First-principles data

At the ωB97M-V//r²SCAN+rVV10 level, the etch reaction ScF3(s) + 3 CH3COOH(g) → Sc(CH3COO)3(g) + 3 HF(g) of crystalline ScF₃ (Pm-3m) (remark: only r2SCAN+rVV10 has a lab check's verdict) shows an overall reaction energy per atom removed of 3.17 eV.

At the HSE06 on r²SCAN geometries level, an In atom (bonded to 6 O; 3.91 Å from the defect) at interstitial H (charge +1; as a hydroxyl; nearest metals Ga at 2.3 Å, In at 2.4 Å, Ga at 2.6 Å, In at 3.0 Å and In at 3.4 Å) in non-crystalline In-Ga oxide of metal composition In:Ga = 2:1 (remark: such values missed their lab check, which had only other elements; a learned potential made the glass; the sign means little, as η is near 1) shows a quadrupole coupling C_Q of ¹¹⁵In of 153 MHz.

According to r²SCAN molecular dynamics, one impact of a neutral 25 eV Ar atom on (101) α-cristobalite SiO₂ with an OCH₃ density of 4.9 nm⁻² (perpendicular incidence, path missing H (1.9 Å above the top) by 2.00 Å and H (0.6 Å above the top) by 1.51 Å, slab temperature 0 K, depth origin at the host's highest atom, increasing downward) (remark: the total energy wasn't well conserved; one trajectory, not a mean) has a gain in potential energy (at 292.7 fs) of 5.95 eV.

According to r²SCAN+rVV10, the etch step SF4(g) → F (on 3 Mo) + SF3 (near the surface, with no covalent bond to it) (SF4 breaking its S-F bond) on defective monolayer MoS₂ (one top-layer V_S per 16 top S sites) (simulation box with 1.40 nm² in-plane area) (remark: not checked against measurements) has an adsorption energy before reaction (negative if bound) of -0.32 eV.

At the harmonic transition-state theory on rev-vdW-DF2 level, cleavage of SiH₄* into SiH₃* + H* on a TaSi₂(101̄2) slab terminated by Si and pre-covered by 3.9 N(CH₃)₂ per nm² (slab area 1.53 × 10⁻¹⁴ cm² per cell) (remark: this method missed its lab check on clean surfaces' barriers; the surface itself rearranges; the layer rearranges into a higher form than its reference, and a lower one may exist) shows a log10 of the backward rate constant in s⁻¹ (300 °C, per site at unit coverages) of 7.6.

At the rev-vdW-DF2//r²SCAN+rVV10 level, SiH₂Cl₂/F-covered AlN(0001), 3 F per 4 top Al (coverage 1.00 per nm², reacted: split into SiH2Cl (on Al and F) and Cl (on Al), 1 Si-Cl bond opened) (remark: not checked against measurements; the slab has an unscreened polarization field; other products may be lower) shows a reactive adsorption energy from the gas (negative if exothermic) of -1.64 eV.

At the PBEsol on HSE06 geometries level, N on O's site next to Si on La's site in hexagonal La2O3 (P-3m1) (charge +1, spin 1/2, on the O site with 6 La at a mean 2.73 Å, about Cs symmetry, nucleus: O with 4 La at 2.33 to 2.41 Å, 3.0 Å from the atom with the most spin, mean of 2 alike) (remark: this charge is never the stable one) shows an isotropic ¹⁷O hyperfine coupling a of 0.05 MHz, an axial ¹⁷O hyperfine coupling b (A∥ = a + 2b) of -1.06 MHz, a quadrupole coupling eQVzz/h of ¹⁷O of 0.30 MHz and a net spin on the atom (in its Voronoi cell) of 0.006 electrons.

According to LDA on r²SCAN+rVV10 geometries, a polar Pca2_1 ZrO₂(001) slab between the N faces of two TiN(111) electrodes shorted together (8 cation monolayers, rocksalt TiN epitaxially strained to the ferroelectric, atomically sharp interfaces, monodomain, P referenced to the Fm-3m fluorite phase) (remark: the same calculation in HSE06 missed its lab check; an electrode reconstructed) has an electron barrier (interface that the polarization points away from) of 2.04 eV, an electron barrier (interface that the polarization points toward) of 3.57 eV, a hole barrier (interface that the polarization points away from) of 1.80 eV and a hole barrier (interface that the polarization points toward) of 0.27 eV.

At the DFT-r2SCAN level, Cl on Al's site near Al on Ru's site in tetragonal Ru₂Al₃ (I4/mmm) (remark: not checked against measurements) shows a formation energy relative to that of off-center Cl on Ru's site of -0.20 eV.

According to PBEsol + Kubo-Greenwood, randomly distributed substitutional Ge on Al sites in cubic Al₃Sc (Pm3̄m) (Al-site fraction 8%, overall site fraction 5.8/100, no phonons, direction-averaged) has a residual resistivity of 13.6 μΩ cm and a residual resistivity per defect concentration of 2.4 μΩ cm per % of sites.

According to harmonic transition-state theory on optB88-vdW//rev-vdW-DF2, the surface reaction (CH₃)₃CNH₂* → CH₃C(CH₂)(CH₃)NH₂* + H* over Ir(111) in the presence of 3.1 adsorbed acac groups per nm² (1.61 nm² cell, acac: acetylacetonate) (remark: the same calculation in rev-vdW-DF2 missed its lab check on clean surfaces' barriers; the layer has a lower arrangement that the search missed; the layer rearranges into a higher form than its reference, and a lower one may exist; the search may have missed a lower arrangement of the layer; any barrier to entering the layer is left out; may be too fast, as any rise to the separated fragments isn't counted) has a log10 of the reaction probability per collision from the gas (300 °C, if the layer doesn't block it) of -8.9.

According to r²SCAN on r²SCAN+rVV10 geometries, a Si atom (in H2ISi; bonded to 2 H and I, and to O of the surface) of reacted SiH2I2 (split into H2ISi (on O) and I (on Ti)) on surface-hydroxylated anatase TiO₂(001) (4.7 OH_t/nm²) (adsorbed at a surface density of 0.78 × 10¹⁴ per cm²) (remark: the real surface's full reconstruction is left out; other products may be lower) has a Bader charge of Si (ground state) of 2.67 e, a Bader charge of Si (with the core hole, counting its charge) of 1.91 e and an adsorbate's gain of Bader electrons with the core hole (which overstates the charge transfer) of 0.33.

At the RPBE//rev-vdW-DF2 level, the reaction Si₃H₈* → SiH₃SiH₂* + SiH₃* on Si-terminated CoSi₂(111) precovered with 3.6 CO per nm² (slab area 1.12 × 10⁻¹⁴ cm² per cell) shows an energy of the transition state relative to the gas-phase reactant of 1.65 eV and an energy of the transition state less that on the clean surface, both relative to the gas of 0.39 eV.

At the DD-PBE0 on HSE06 geometries level, In at the Zr position (InZr) in monoclinic ZrO₂ (charge +1, spin 1, about C1 symmetry, nucleus: O with 1 In at 2.08 Å and 2 Zr at 2.08 to 2.12 Å, 2.78 Å from the atom with the most spin) (remark: a lower, rearranged state exists) shows an isotropic ¹⁷O hyperfine coupling a of -5.76 MHz, an axial ¹⁷O hyperfine coupling b (A∥ = a + 2b) of 3.18 MHz, a quadrupole coupling eQVzz/h of ¹⁷O of -2.74 MHz and a net spin on the atom (in its Voronoi cell) of 0.070 electrons.

At the rev-vdW-DF2 level, W(CH₃)₆(ads) → W(CH₃)₅(ads) + CH₃(ads) on Si-terminated WSi₂(112) (tetragonal phase) precovered with 14.5×10¹⁴ Si atoms/cm² (slab area 1.24 × 10⁻¹⁴ cm² per cell) (remark: this method missed its lab check on clean surfaces' barriers; an adsorbed state may be short-lived; the search may have missed a lower arrangement of the layer) shows an activation barrier from the adsorbed reactant of 0.71 eV.

According to HISS, Y at the Zr position (YZr) in HfZrO₄ (Pc) (μ_tot(q = +1) = 2 μB, μ_tot(q = 0) = 1 μB) (remark: the same atoms are lower as another defect; the host itself traps this carrier about as well; this method missed its lab check) has a transition level above valence band (+1/0) of 0.94 eV and a transition level below conduction band (+1/0) of 5.55 eV.